DFT results

Calculations on Co2Pd2GeSi3 (Pm) with DFT-PBEsol yield a mean bond length at the Pd site for 10-fold coordination of 2.640 Å.
Calculations on PdPtSi2 (P21/m, no. 11) (1/1 superlattice) with DFT-PBEsol yield a mean bond length at the Pd site for 10-fold coordination of 2.655 Å and a mean bond length at the Pt site for 10-fold coordination of 2.656 Å.